Formula  Space group  Case  Method  Result
InLiTe2  Pnnm, no. 58  -  PET-OMAD-S (machine-learned potential)  volume per atom 26.7 Å^3/atom
ZrNb3Al2C2  P3m1  (11-20) surface, 7.8 Å film  DFT (r2SCAN)  work function 3.28 eV